Calculations on an O atom (neighbours In at 2.04 Å (which has 4 O), In at 2.13 Å (5 O), In at 2.16 Å (6 O)) in reduced-density amorphous InGaZnO4 (ρ = 5.53 g cm⁻³) (no defects, quench #7) with r2SCAN meta-GGA (remark: not checked against measurements; a learned potential made the glass) yield an initial-state O 1s binding energy relative to the average for oxygen in the defect-free film of -0.07 eV.